With DFT (r2SCAN), we obtain for BaNPt [Cmcm] an enthalpy of formation of -0.63 eV atom⁻¹. With r2SCAN+rVV10, we obtain for Cl4INa [I4/mcm] an enthalpy of formation of -0.96 eV atom⁻¹.